AM05 run on TaNbN2 (Pmm2, #25), neutral Ta-on-Nb antisite defect, 32 atoms/cell finished: density of states within about 0.4 eV of the Fermi energy = 0.087 states/eV per atom
DFT (r2SCAN) run on VTaNbC3 (P3m1), Ti substituting for Nb, 1 in 4 (remark: doubtful: the cells may differ in a second way, such as a distortion that only some of them made, so their differences needn't come from the stated change) finished: density of states within about 0.4 eV of the Fermi energy = 0.359 states/eV per atom
rSCAN run on AlB2-type HfB2 (P6/mmm, #191), O on the B site, 1 out of 16 finished: density of states within about 0.4 eV of the Fermi energy = 0.159 states/eV per atom
TPSS run on Y4In3Cu (Im-3m, #229) finished: density of states within about 0.4 eV of the Fermi energy = 0.728 states/eV per atom